First-principles data

Task: estimate the SevenNet-l3i5 (machine-learned potential) result for TiCoSi (space group #216).
Answer: heat of formation -0.7 eV atom⁻¹

Task: estimate the GLLB-SC result for CH6BF4N3 (space group R3m) (at 2 GPa).
Answer: CBM effective mass 2.69 m0